DFT results

compound	case	theory	remark	result
gas-phase reaction BH3(OMe2) → BH3 + Me2O	-	PBE0-D3(BJ)	this method missed its lab check	bond strength as the dissociation enthalpy at T = 298 K 84.9 kJ/mol; reaction entropy ΔSr (298 K, 1 bar) 143 J/(mol K)
gas-phase reaction AsEt3 → AsEt2 + Et	-	PBE0-D3(BJ)	-	bond strength as the dissociation enthalpy at T = 298 K 252.0 kJ/mol; reaction entropy ΔSr (298 K, 1 bar) 196 J/(mol K)
gas-phase reaction TeMe(OiPr) → TeMe + OiPr	-	CCSD(T)//PBE0-D3(BJ)	not checked against measurements; spin-orbit coupling is treated only roughly	bond strength as the dissociation enthalpy at T = 298 K 223.5 kJ/mol
the gas-phase reaction Y(iPr)3 → Y(iPr)2 + iPr	-	CCSD(T)//PBE0-D3(BJ)	not checked against measurements	bond strength as the dissociation enthalpy at T = 298 K 254.1 kJ/mol
the gas-phase reaction Ir(allyl)(cod) → Ir(cod) + allyl	cod: 1,5-cyclooctadiene	ωB97M(2)//PBE0-D3(BJ)	not checked against measurements	bond strength as the dissociation enthalpy at T = 298 K 408.0 kJ/mol
gas-phase reaction HfEt4 → HfEt3 + Et	-	ωB97M(2)//PBE0-D3(BJ)	not checked against measurements	bond strength as the dissociation enthalpy at T = 298 K 319.5 kJ/mol
the gas-phase reaction SnH3Me → SnH2Me + H	-	PBE0-D3(BJ)	-	bond strength as the dissociation enthalpy at T = 298 K 307.3 kJ/mol; reaction entropy ΔSr (298 K, 1 bar) 126 J/(mol K)
the gas-phase reaction LuF3 → LuF2 + F	-	PBE0-D3(BJ)	not checked against measurements	bond strength as the dissociation enthalpy at T = 298 K 606.0 kJ/mol; reaction entropy ΔSr (298 K, 1 bar) 131 J/(mol K)
gas-phase reaction SiMe3(hfac) → SiMe3 + hfac	hfac: hexafluoroacetylacetonato	r²SCAN-D4//PBE0-D3(BJ)	not checked against measurements	bond strength as the dissociation enthalpy at T = 298 K 422.3 kJ/mol
gas-phase reaction In(CF3)3 → In(CF3)2 + CF3	-	PBE0-D3(BJ)	not checked against measurements	bond strength as the dissociation enthalpy at T = 298 K 221.6 kJ/mol; reaction entropy ΔSr (298 K, 1 bar) 168 J/(mol K)
the gas-phase reaction SbMe2(NEtMe) → SbMe2 + NEtMe	-	ωB97M-V//PBE0-D3(BJ)	not checked against measurements	bond strength as the dissociation enthalpy at T = 298 K 217.1 kJ/mol; Gibbs free energy of reaction at 298 K and 1 bar 161 kJ/mol; Gibbs free energy of reaction at 500 K and 1 bar 122 kJ/mol; Gibbs free energy of reaction at 700 K and 1 bar 84 kJ/mol
the gas-phase reaction WF4 → WF3 + F	-	r²SCAN-D4//PBE0-D3(BJ)	-	bond strength as the dissociation enthalpy at T = 298 K 524.8 kJ/mol
the gas-phase reaction Ta(NMe2) → Ta + NMe2	-	ωB97M-V//PBE0-D3(BJ)	not checked against measurements; spin-orbit coupling is treated only roughly	bond strength as the dissociation enthalpy at T = 298 K 291.4 kJ/mol; Gibbs free energy of reaction at 298 K and 1 bar 252 kJ/mol; Gibbs free energy of reaction at 500 K and 1 bar 226 kJ/mol; Gibbs free energy of reaction at 700 K and 1 bar 201 kJ/mol
gas-phase reaction ZrCp(OEt)3 → ZrCp(OEt)2 + OEt	-	r²SCAN-D4//PBE0-D3(BJ)	not checked against measurements	bond strength as the dissociation enthalpy at T = 298 K 423.4 kJ/mol
gas-phase reaction Ti(nPr)Cl3 → TiCl3 + nPr	-	ωB97M(2)//PBE0-D3(BJ)	-	bond strength as the dissociation enthalpy at T = 298 K 216.9 kJ/mol
gas-phase reaction HfCl4(SMe2) → HfCl4 + Me2S	-	CCSD(T)//PBE0-D3(BJ)	not checked against measurements	bond strength as the dissociation enthalpy at T = 298 K 73.5 kJ/mol